Task: estimate the HSE result for the (010) surface of SrCuBiS3 [P21/m] (7.9 Å film).
Answer: calculated bandgap 2.11 eV

Q: What does HISS give for orthorhombic Ba1 H4 Mg1 [Cmcm]?
A: The calculated bandgap is 3.71 eV.

Task: estimate the HSE12s result for Mn2SiGe3 [Amm2] (remark: not the ground state).
Answer: calculated bandgap 0.00 eV

Q: What does HSE give for the (1 1 0) face of tetragonal Rh1 Ti2 W1 [P4/mmm] (slab thickness = 4.4 Å)?
A: The calculated bandgap is 0.00 eV.

Task: estimate the GGA-PBEsol result for the (0 1 0) face of orthorhombic Co2 Fe5 Mn1 [Cmm2] (slab thickness = 7.9 Å) (remark: doubtful).
Answer: calculated bandgap 0.00 eV

Task: estimate the HISS result for the (1 0 0) face of tetragonal Ga1 Rh1 Ru1 Ta1 [I-4m2] (slab thickness = 6.2 Å).
Answer: calculated bandgap 0.00 eV

Q: What does HSE give for trigonal Mo1 N4 Nb2 Zr1 [P3m1]?
A: The calculated bandgap is 0.00 eV.

Q: What does HSE06@PBE give for the (11-20) face of rhombohedral Mg1 S1 Se1 Zn1 [R3m] (slab thickness = 4.0 Å)?
A: The calculated bandgap is 4.00 eV.

Q: What does HSE give for BaSrPbS4 [P21/m]?
A: The calculated bandgap is 2.19 eV.

Q: What does HSE give for the (0 1 0) face of orthorhombic ordered GaP0.6Sb0.4 [Imm2] (slab thickness = 10.1 Å)?
A: The calculated bandgap is 1.07 eV.

Q: What does HSE give for the (010) surface of Ca2NiCuSn4 [Amm2] (10.9 Å film)?
A: The calculated bandgap is 0.00 eV.

Q: What does GGA-PBEsol give for the (10-10) surface of ScZr8 [P6/mmm] (22.3 Å film)?
A: The calculated bandgap is 0.00 eV.

Task: estimate the OFR2 result for rhombohedral Al2 Mg1 O6 Sn1 [R3].
Answer: calculated bandgap 3.44 eV

Task: estimate the GGA-PBEsol result for the (1 0 1) face of tetragonal Ag4 Cu1 Zn5 [P4/mmm] (slab thickness = 11.5 Å).
Answer: calculated bandgap 0.00 eV

Q: What does GGA-PBEsol give for AgCuAlInTe4 [I-4]?
A: The calculated bandgap is 0.17 eV.

Task: estimate the r2SCAN-L result for cubic Ga1 Mg3 [Pm-3m].
Answer: calculated bandgap 0.00 eV